First-principles data

## interstitial O near the interface of SiO2 on the polar faces of 4H-SiC, 7.2 Å into the 4H-SiC from interface 1, the Si face, (0001), of 4H-SiC against SiO2, bonded to 1 C + 2 Si at charge +2, bonded to 4 Si at charge -2
HISS results
remark: one site in one model; its depth differs with its charge; the same calculation in HSE06 missed its lab check
defect level (+1/0) above E$_V$ of 4H-SiC: 0.68 eV